When Y₂Ni₁₂Si₇ [No. 174] is calculated with DFT (r2SCAN), the calculated band gap is 0.00 eV.

We ran DFT (r2SCAN) on Ba3Pa2As2O5 [I4/mmm] and found that its mean Bader charge (Ba) is 1.42 e, its mean Bader charge (Pa) is 2.72 e, its mean Bader charge (As) is -1.61 e and its mean Bader charge (O) is -1.30 e.

We ran DFT (r2SCAN) on Ti₅WZn₂ [No. 139] and found that its bulk modulus is 129 GPa.

We ran r2SCAN+rVV10 on BaAgBiCl₆ [No. 163] and found that its mean Bader charge (Ag) is 0.67 e, its mean Bader charge (Ba) is 1.62 e, its mean Bader charge (Bi) is 1.72 e and its mean Bader charge (Cl) is -0.67 e.

We ran r2SCAN+U on La₄Co₃O₁₀ [No. 42] and found that its electrons per atom (filled shells, O 2p) is 4.9 and its band centre from the Fermi level (filled shells, O 2p) is -3.62 eV.

When SrPt₂Ga₂ [No. 139] is calculated with DFT (r2SCAN), the resistivity times mean free path along worst axis is 19.7 ×10⁻¹⁶ Ω m².

When NbAuZnAl [No. 47] is calculated with DFT (r2SCAN), the volume is 16.0 Å³/atom.

When Ta₂NiPt₉ [No. 123] is calculated with DFT (r2SCAN), the nearest neighbours (Ta–Pt) is 2.69 Å, the nearest neighbours (Pt–Pt) is 2.77 Å and the nearest neighbours (Ni–Pt) is 2.79 Å.

We ran DFT (r2SCAN) on nitratine (NaNO₃) and found that its mean Bader basin volume (Na) is 8.4 Å³, its mean Bader basin volume (N) is 5.8 Å³ and its mean Bader basin volume (O) is 15.6 Å³.

We ran DFT (r2SCAN) on La₃Ga₂Al₃ [No. 63] and found that its reflectance (450 nm) is 50 %, its reflectance (550 nm) is 50 %, its reflectance (633 nm) is 51 % and its reflectance (650 nm) is 52 %.

When Ti₆IrSn₂ [No. 189] is calculated with DFT (r2SCAN), the field gradient Vzz (Sn) is 20.5 ×10²¹ V/m² and the field gradient's asymmetry (Sn) is 0.03.

We ran r2SCAN+rVV10 on ordered In₀.₅Ga₂.₅As₂ [No. 160] and found that its absorption of a small sphere in water (400 to 700 nm) is 7.5 μm²/μm³ and its absorption of a small sphere in water (700 to 1350 nm) is 5.9 μm²/μm³.

We ran hybrid DFT (HSE06) on Bi₂ClF₅ [No. 71] and found that its calculated least direct gap is 5.25 eV, its calculated band gap with spin-orbit coupling is 4.10 eV and its calculated least direct gap with spin-orbit coupling is 4.10 eV.

We ran DFT (r2SCAN) on YPdZn₄ [No. 216] and found that its states at the Fermi level is 0.65 per eV per atom.

We ran DFT (r2SCAN) on EuCdP₂O₇ [No. 2] and found that its magnetisation is 0.57 T and its spin polarisation at Fermi level is 87 %.

When Ta₅RhIr₄ [No. 123] is calculated with DFT (r2SCAN), the field gradient Vzz (Rh) is 2.32 ×10²¹ V/m² and the field gradient's asymmetry (Rh) is 0.00.